Computed values

r²SCAN predicts that YLiOTe in P4/nmm has a number of electrons in occupied 5p states per Te atom of 5.0 and a centre of gravity of the occupied Te 5p states with respect to the top of the valence band of -1.89 eV. r²SCAN predicts that AlZnAu₃ in Cmcm has a number of electrons in occupied 5d states per Au atom of 9.7, a normalized first moment of the occupied Au 5d projected density of states about E_F of -5.33 eV, a number of electrons in occupied 3d states per Zn atom of 10, a normalized first moment of the occupied Zn 3d projected density of states about E_F of -8.15 eV, a number of electrons in occupied 3p states per Al atom of 2.8 and a normalized first moment of the occupied Al 3p projected density of states about E_F of -4.68 eV. r2SCAN+rVV10 predicts that Cs3Tl2MgBr9 in P-3m1 has a number of electrons in occupied 5p states per Cs atom of 6.0, a normalized first moment of the occupied Cs 5p projected density of states about E_F of -8.06 eV, a number of electrons in occupied 6s states per Tl atom of 1.5, a normalized first moment of the occupied Tl 6s projected density of states about E_F of -5.32 eV, a number of electrons in occupied 6p states per Tl atom of 1.2 and a number of electrons in occupied 4p states per Br atom of 5.5. r²SCAN predicts that Ni₄Ca₃B₄N₃ in I4/mmm has a number of electrons in occupied 3d states per Ni atom of 8.8, a normalized first moment of the occupied Ni 3d projected density of states about E_F of -2.47 eV, a number of electrons in occupied 2p states per B atom of 2.3, a normalized first moment of the occupied B 2p projected density of states about E_F of -4.93 eV, a number of electrons in occupied 2p states per N atom of 4.4 and a normalized first moment of the occupied N 2p projected density of states about E_F of -4.56 eV. r²SCAN predicts that CoNi₂Ge in P4/mmm has a number of electrons in occupied 4p states per Ge atom of 3.1 and a normalized first moment of the occupied Ge 4p projected density of states about E_F of -4.97 eV. r2SCAN+rVV10 predicts that C13H16ClN5O3PtS in P-1 has a number of electrons in occupied 5d states per Pt atom of 8.5, a centre of gravity of the occupied Pt 5d states with respect to the top of the valence band of -1.43 eV, a number of electrons in occupied 2p states per C atom of 2.8, a centre of gravity of the occupied C 2p states with respect to the top of the valence band of -5.10 eV, a number of electrons in occupied 2p states per O atom of 4.5 and a centre of gravity of the occupied O 2p states with respect to the top of the valence band of -3.49 eV. r²SCAN predicts that GaLa₃Si₃ in Imm2 has a number of electrons in occupied 4p states per Ga atom of 2.2, a normalized first moment of the occupied Ga 4p projected density of states about E_F of -3.18 eV, a number of electrons in occupied 3p states per Si atom of 2.8 and a normalized first moment of the occupied Si 3p projected density of states about E_F of -2.94 eV. r²SCAN gives KNi2S2 in I4/mmm a number of electrons in occupied 3p states per K atom of 6.0, a normalized first moment of the occupied K 3p projected density of states about E_F of -14.67 eV, a number of electrons in occupied 3d states per Ni atom of 8.7, a normalized first moment of the occupied Ni 3d projected density of states about E_F of -2.42 eV, a number of electrons in occupied 3p states per S atom of 4.9 and a normalized first moment of the occupied S 3p projected density of states about E_F of -4.42 eV.